Compound, Space group, Case, Theory, Remark, Result
HfCuPd3Zn, R3m, -, r2SCAN meta-GGA, -, density of states within about 0.2 eV of the Fermi energy 0.489 states/eV per atom
SrThBr6, R-3, +1% biaxial strain in the (0001) plane, GGA-PBEsol, -, frequency of the lowest Γ-point optical mode (negative values denote imaginary frequencies) 33.31 cm^-1; average electronic part of the relative permittivity 3.427; mean long-wavelength refractive index 1.851; double refraction (n_e − n_o) 0.010
YAgSn2S4, P2/m, -, GGA-PBEsol, doubtful, directionally averaged hole effective mass (harmonic mean) 0.253 m0
Pt4Ni6LiAu, I4/mmm, -, MACE-MPA-0 (machine-learned potential), -, arithmetic mean of the Voigt and Reuss shear moduli 73.70 GPa; Young's modulus (Voigt–Reuss–Hill average) 192.6 GPa; elastic stiffness coefficient c11 247.8 GPa; elastic stiffness coefficient c12 137.3 GPa; elastic stiffness coefficient c13 133.9 GPa; elastic stiffness coefficient c33 200.1 GPa